DFT results

Calculations on the reaction Ru(acac)3* → Ru(acac)2* + acac* on Ru(0001) precovered with 3.1 C$_{2}$H$_{5}$ per nm² (1.59 nm² cell, acac: acetylacetonate) with harmonic transition-state theory on optB88-vdW//rev-vdW-DF2 (remark: the same calculation in rev-vdW-DF2 missed its lab check on clean surfaces' barriers; a lower path may have been missed; any barrier to entering the layer is left out; only an estimate, as no saddle converged; may be too fast, as any rise to the separated fragments isn't counted) yield a log₁₀ of the reaction probability per gas-surface collision at 300 °C, without blocking by the layer of 0.0.